orthorhombic LaTe2S [#63], 2D slab, 2 layers
functional: MS0
remark: doubtful
work function Φ: 4.86 eV

Fe2Ir [C2/m], (110) surface, 10.5 Å film
functional: HISS
total magnetic moment per atom: 2.50 μB/atom

orthorhombic In4Ga3P6As [#44], Sb-for-P substitution (Sb_P) (site 6 of 6), 1 in 12
functional: PET-MAD-S 1.6 (machine-learned potential)
substitution energy: 0.70 eV

tetragonal ZrPd4Zn5 [#123]
functional: MACE-MPA-0 (machine-learned potential)
remark: doubtful: the cell is unstable against strain in DFT
elastic stiffness constant C44: 68.64 GPa
ν_VRH: 0.371

monoclinic Cu2SiS3 [#8], As-for-S substitution (As_S) (next to 3 Cu and 1 Si), 1 in 18
functional: DFT-r2SCAN
unit cell dimension a: 6.362 Å
unit cell dimension b: 10.94 Å
c: 6.075 Å
mean distance between the dopant and its 4 nearest neighbours: 2.314 Å
volumetric strain based on volume per atom: 1.007 %

(11-20)-oriented trigonal ordered Sr0.5Ca0.5Si2 surface [#164], 7.8 Å film
functional: DFT-HSE06
remark: doubtful: this k-mesh is coarse for a metal
work function Φ: 3.46 eV

BiAlTe3 [P21/m]
functional: DFT-r2SCAN
formation energy per atom: -0.33 eV/atom

tetragonal Pt2PdAu9 [#123], neutral missing Pt atom (v_Pt), 24-atom cell
functional: DFT-r2SCAN
avg. 1NN radial relaxation around the defect (+ outward, − inward): -0.028 Å
maximum displacement of a host atom from its unrelaxed position: 0.049 Å

rhombohedral Mg4HfZr3Cu3AgIn4 [#160]
functional: PET-OMAD-S (machine-learned potential)
K0: 86 GPa

(101)-oriented tetragonal Sc3Au2Cu surface [#123], 9.4 Å film
functional: DFT-HSE06
D(E) averaged from about 0.2 eV below to about 0.2 eV above EF: 0.589 states/eV per atom

hexagonal La6CoZn2 [#189], neutral native Co interstitial (Co_i), 27-atom cell
functional: DFT-PBEsol
D(E) averaged from about 0.4 eV below to about 0.4 eV above EF: 1.116 states/eV per atom

orthorhombic Hf4Ir3Cu [#25], Mn-for-Cu substitution (Mn_Cu), 1 in 4
functional: DFT-r2SCAN
substitution energy: 1.47 eV

Ag4SnBi [F-43m], neutral H interstitial, 24-atom cell, from the pure elements
functional: DFT-PBEsol
defect formation enthalpy ΔHf: 0.40 eV

orthorhombic InAsS3 [#62], Sb-for-As substitution (Sb_As), 1 in 8
functional: rVV10
substitution energy: -0.55 eV

Ba2CaFeO6 [Fm-3m], (110) surface, 8.7 Å film
functional: DFT-HSE06
work function Φ: 5.30 eV

WVS4 [Pmma], sheet, 1 layer
functional: BEEF-vdW
D(E) averaged from about 0.2 eV below to about 0.2 eV above EF: 0.520 states/eV per atom